DFT results

According to r2SCAN meta-GGA, ordered CuAl0.5In0.5Se2 (#82) (remark: without LO-TO splitting) has a maximum zone-center phonon frequency (no LO-TO splitting) of 343 cm-1. At the GW (G0W0@r2SCAN) level, Mg2V2IBr7 (Cm) (remark: not the ground state) shows a calculated Eg of 3.93 eV. According to DFT (PBEsol), CuCNSe (R3m) has a frequency of the lowest Γ-point optical mode (negative values denote imaginary frequencies) of 121.8 cm-1, a direction-averaged optical dielectric constant of 5.019, a mean coefficient of linear thermal expansion at T = 300 K of 8.202 10⁻⁶/K, an α⊥c(300 K) of 15.80 10⁻⁶/K, a linear thermal expansion coefficient parallel to the c axis at 300 K of -6.998 10⁻⁶/K and an average Grüneisen parameter at 300 K of 0.584. According to r2SCAN meta-GGA, Ba3In2O5Se (#123) has an electron effective mass of 0.22 m_0. According to optB88-vdW, Bi2O7Sr2 (#74) has a V/N of 15.9 A^3/atom. At the r2SCAN meta-GGA level, Sr2PdTeO6 (C2/m) shows a hole effective mass mh* harmonically averaged over directions of 2.986 m_0. According to r2SCAN+rVV10, Ti3Se2 (I4/mmm) has a frequency of the lowest Γ-point optical mode (negative values denote imaginary frequencies) of 85.37 cm-1. At the DFT (PBEsol) level, BaBi2Sr2 (#164) (at the lattice parameters of BaSr2Sb2) shows an average nearest-neighbor distance of 3.378 Å and an average Bi-site bond length (8 nearest neighbors) of 3.482 Å. At the HSE06 hybrid DFT level, GaPd4 (#65) (at the lattice parameters of Pd4Si) shows a density of states within about 0.2 eV of the Fermi energy of 0.335 states/eV per atom. At the AM05+SOC level, NaScS2 (P-3m1) shows a calculated Eg of 1.57 eV. According to DFT (PBEsol), GaIn2N5Y2 (#166) has an elastic stiffness constant C13 of 97.13 GPa, an elastic stiffness constant C33 of 323.1 GPa, an elastic stiffness constant C44 of 71.16 GPa, a Poisson's ratio νH in the Hill approximation of 0.325, a longitudinal sound velocity vl (polycrystalline) of 6.142 km/s and a speed of sound (shear waves, polycrystal) of 3.129 km/s. According to HSE06 hybrid DFT, Au4Nb (#87) (-2.4% axial strain along [001] at fixed cross-section) has a frequency of the lowest Γ-point optical mode (negative values denote imaginary frequencies) of 87.20 cm-1.